At the r2SCAN+U+rVV10 level, LiTi2Cl6 [C2/m] shows an electron effective mass at 5° from the normal to the bc plane of 6.3 m₀ and an electron mass parallel to the b-axis of 29 m₀.

According to r2SCAN, K2NiF4-type Ca2GeO4 has an effective mass of electrons in the (001) plane of 0.40 m₀ and a me* along c of 0.63 m₀.

At the r2SCAN level, Hf3AgCa3F20 [P63/m, #176] shows a me* along c of 0.37 m₀.

According to r2SCAN, Rb2TiF8 [C2/m] has a me* along c of 26 m₀ and an electron mass parallel to the b-axis of 35 m₀.

At the r2SCAN+rVV10 level, C14H8Cl2N2O2 [P21/c] shows an electron effective mass along the a axis of 4.8 m₀ and an electron mass parallel to the b-axis of 11 m₀.

At the r2SCAN+U+rVV10 level, InMnSrBr5 [C2/c, #15] shows an electron effective mass along a direction 4° from [101] of 1.0 m₀, an electron effective mass along a direction 10° from [10−1] of 2.1 m₀ and an electron mass parallel to the b-axis of 5.2 m₀.

According to r2SCAN, CdHgMg2S4 [I-42m, #121] has an effective mass of electrons in the (001) plane of 0.22 m₀ and a me* along c of 0.25 m₀.

At the r2SCAN+rVV10 level, C2H5O5P [P212121] shows a me* along c of 4.5 m₀, an electron effective mass along the a axis of 12 m₀ and an electron mass parallel to the b-axis of 26 m₀.

According to r2SCAN+rVV10, C18H17IO3 [P21, #4] has an electron mass parallel to the b-axis of 10 m₀, an electron effective mass at 12° from the normal to the bc plane of 16 m₀ and an electron effective mass at 12° from the c axis of 42 m₀.

According to r2SCAN+rVV10, CmBr2 [P63/mmc, #194] has an effective mass of electrons in the (001) plane of 1.9 m₀.

At the r2SCAN level, Na2Cd2O3 [P21/c] shows an electron mass parallel to the b-axis of 0.21 m₀, a me* at 5° from a of 0.26 m₀ and an effective mass of electrons at an angle of 5° to the normal of the ab plane of 0.29 m₀.

According to r2SCAN+rVV10, C15H15N3OS [P-1, #2] has a me* at 2° from a of 1.4 m₀, an electron effective mass along a direction 8° from [011] of 6.5 m₀ and an electron effective mass along a direction 4° from [01−1] of 37 m₀.

At the r2SCAN level, PuBaCsO4 [I4mm, #107] shows an effective mass of electrons in the (001) plane of 6.7 m₀.

At the r2SCAN level, SrScO4B [Pnma, #62] shows an electron mass parallel to the b-axis of 1.2 m₀, a me* along c of 6.0 m₀ and an electron effective mass along the a axis of 11 m₀.

At the r2SCAN level, K3NaS2O8 [P-3m1, #164] shows an effective mass of electrons in the (001) plane of 0.53 m₀ and a me* along c of 0.51 m₀.

According to r2SCAN+rVV10, Li2PuBr6 [P-31c] has an effective mass of electrons in the (001) plane of 18 m₀.

At the r2SCAN level, MnSrLi3N3 [R-3, #148] shows an effective mass of electrons in the (001) plane of 3.2 m₀ and a me* along c of 2.6 m₀.

According to r2SCAN+rVV10, H2S [I41/acd, #142] has an effective mass of electrons in the (001) plane of 0.85 m₀ and a me* along c of 0.54 m₀.

According to r2SCAN+rVV10, C14H15NO6 [P-1, #2] has an electron effective mass along a direction 7° from [1−10] of 14 m₀.

At the r2SCAN level, InNa2KF6 [R3, #146] shows an effective mass of electrons in the (001) plane of 0.65 m₀ and a me* along c of 0.66 m₀.

According to r2SCAN+U, TlMn3B4O12 [C2, #5] has an electron effective mass at 9° from the c axis of 0.75 m₀, an electron mass parallel to the b-axis of 0.80 m₀ and an electron effective mass at 9° from the normal to the bc plane of 1.2 m₀.

At the r2SCAN+U+rVV10 level, KCr2Cl6 [P-31m] shows an effective mass of electrons in the (001) plane of 9.5 m₀ and a me* along c of 16 m₀.

At the r2SCAN+rVV10 level, BiRbS2 [R-3m, #166] shows an effective mass of electrons in the (001) plane of 0.20 m₀ and a me* along c of 2.1 m₀.

According to r2SCAN+U, UFr2Cl6 [P-3m1, #164] has an effective mass of electrons in the (001) plane of 11 m₀.

At the r2SCAN+rVV10 level, Rb3Bi2NpSe6 [C2/m] shows an electron effective mass along the a axis of 0.44 m₀, an electron mass parallel to the b-axis of 0.48 m₀ and an out-of-plane (⊥ ab) electron effective mass m* of 7.5 m₀.

According to r2SCAN+rVV10, CdMgCaCl6 [P-31c, #163] has an effective mass of electrons in the (001) plane of 0.55 m₀ and a me* along c of 0.60 m₀.

According to r2SCAN+rVV10, Bi4Sr8OF2 [I4/mmm, #139] has an effective mass of electrons in the (001) plane of 0.38 m₀ and a me* along c of 6.8 m₀.

At the r2SCAN+rVV10 level, CdAt2 [R-3m, #166] shows an effective mass of electrons in the (001) plane of 0.28 m₀ and a me* along c of 0.30 m₀.

At the r2SCAN level, Y2Bi2O7 [Cm] shows an electron mass parallel to the b-axis of 1.8 m₀, an electron effective mass along a direction 14° from [101] of 2.4 m₀ and an electron effective mass along a direction 5° from [10−1] of 4.8 m₀.

According to r2SCAN, Gd2SrK7B15O30 [R32, #155] has an effective mass of electrons in the (001) plane of 0.66 m₀ and a me* along c of 0.63 m₀.

According to r2SCAN+rVV10, RuAuF6 [C2/m, #12] has an electron effective mass along the a axis of 2.5 m₀ and an electron mass parallel to the b-axis of 21 m₀.

At the r2SCAN level, Ti3Ca2O8 [C2/m, #12] shows an electron effective mass at 6° from the c axis of 1.6 m₀, an electron mass parallel to the b-axis of 1.9 m₀ and an electron effective mass at 6° from the normal to the bc plane of 6.2 m₀.